Computed values

compound & space group & functional & remark & average electron effective mass [m_0] \\
\hline
MgCdHgTe3 & Cm & LDA & - & 0.06 \\
Zn2Ge2P3Bi & C2 & r2SCAN & - & 0.08 \\
Cu2CdCl4 & P-42m & r2SCAN & - & 0.35 \\
Mg3CoMn6O16 & P3m1 & r2SCAN & not the ground state; doubtful & 2.09 \\
CsAsN2 & Fd-3m & TASK & - & 0.20 \\
AgRhS2 & R-3m & PBEsol & - & 0.28 \\
YNbO4 & Cmcm & r2SCAN & - & 0.95 \\
Cd4Al2AsPN8 & Pm & LDA & - & 0.24 \\
RbAgAu2Se2 & C2/m & LDA & - & 0.30 \\
BeZnI3Br & P1 & TASK & - & 1.13 \\
Ba2MgSe2Cl2 & I4/mmm & BLYP & - & 0.50 \\
CuNO3 & R-3c & vdW-DF2 & - & 1.52 \\
Pb3CdSn2S6 & Amm2 & HSE06 & - & 0.25 \\
BaLa2Se4 & Fd-3m & r2SCAN+D3(BJ) & - & 0.64 \\
K2PdPt2Te4 & Fmmm & PBEsol & doubtful: the gap is so narrow that the bands may be inverted & 0.37 \\
tricalcium silicate (Ca3SiO5) & P-43m & PBEsol & - & 0.43 \\
ordered Cs0.5Rb0.5LiHgS2 & Cmm2 & r2SCAN+D3(BJ)-ATM & - & 0.58 \\
CsZnSb & P63/mmc & r2SCAN & doubtful & 0.37 \\
Cu2CdSiS2Se2 & Fmm2 & r2SCAN & - & 0.17 \\
GaAl5N5Sb & R3 & r2SCAN & - & 0.22 \\
NaPtO6I & P312 & mTASK & - & 1.87 \\
CsBrF2 & P63/mmc & LDA & - & 1.11 \\
Mg3ZnSe4 & Amm2 & LDA & - & 0.16 \\
Mg4ZnCdSe6 & C2/m & LDA & doubtful & 0.24 \\
ordered Ba0.8Ca0.2Te & R-3m & PBEsol & - & 0.35 \\
Cs4Li4PoTe3 & I4mm & PBEsol & - & 0.22 \\
ordered CsNa0.5Li0.5ZnO2 & Cm & r2SCAN+rVV10 & - & 0.33 \\
YAgTe2 & P-3m1 & HSE06 & - & 0.55 \\
AgAlTeSe & I212121 & PBEsol & - & 0.11 \\
Na2ThSb2 & P-3m1 & PBEsol+D4+SOC & - & 0.52 \\
AgCd2InSe2S2 & Fmm2 & rMS-RPBEl & - & 0.10 \\
Mg2CdHgTe4 & I-4 & BEEF-vdW & - & 0.11 \\